Simulation summary

1. AgB₄O₆F (C2), n-type carriers: r2SCAN with spin–orbit coupling maximum power factor divided by relaxation time at 300 K 3.4 ×10¹⁰ W/(m K² s), maximum power factor divided by relaxation time at 600 K 9.4 ×10¹⁰ W/(m K² s), maximum power factor divided by relaxation time at 900 K 16 ×10¹⁰ W/(m K² s)